First-principles data

r2SCAN+rVV10 gives a surface N atom (bonded to H and 2 Si; 0.3 Å below the adsorbate-free surface's top heavy atom) beside reacted PH3 (split into PH2 (on Si) and H (on N)) on bare β-Si3N4(0001) (coverage 0.67 per nm²) (remark: the surface is metastable, as it has a lower form; other products may be lower) a bond length d(N-H) of 1.02 Å, a distance from N to its nearest bonded Si neighbour of 1.65 Å and a d_max(N–Si) of 1.77 Å.

r2SCAN+rVV10 predicts that an N atom (in C12H34HfN4; bonded to H, 2 C and Hf; donating an H bond to O; N-C 1.48 to 1.49 Å, N-Hf 2.41 Å) of reacted Hf(NEtMe)4 (turned into C12H34HfN4 (with H2 from the slab, on O)) on α-cristobalite SiO2(101) with 4.9 Q³ silanols/nm² (coverage 0.61 per nm²) (remark: other products may be lower) has a bond length d(N-H) of 1.02 Å, a H···O hydrogen-bond length (as donor) of 1.99 Å and a height along the surface normal, measured from the adsorbate-free slab's topmost heavy atom of 1.6 Å.